Simulation summary

1. Sn₂Ge₂STe₂Se in Pm: r2SCAN+rVV10 ΔH_f -0.24 eV atom⁻¹
2. 2H-tantalum disulfide, +3% biaxial strain in the (0001) plane: HSEsol density of states within about 0.2 eV of the Fermi energy 0.697 states/eV per atom